WO3 glass, reaction W-O + H2O → W-OH + H-O of one molecule with one W-O bond, one 1.94 Å bond taken as typical, in a 121° W–O–W linkage with 6 O on the attacked W and 2 W on the leaving-group O, on reaching the transition state; r²SCAN+rVV10 (remark: a learned potential made the glass; its cells are open ones, with large voids; the highest of 2 saddles; a higher saddle may lie on the way); distance from the attacked W to the leaving O 2.98 Å; distance from the attacked W to the molecule's O 2.16 Å; distance from the molecule's O to the transferred H 1.00 Å; distance from the leaving O to the transferred H 1.54 Å